DFT results

PBE predicts that Rb$_2$Cu$_2$Cl$_3$Br$_3$ (No. 8) has a density of states within about 0.4 eV of the Fermi level of 0.626 states/eV per atom.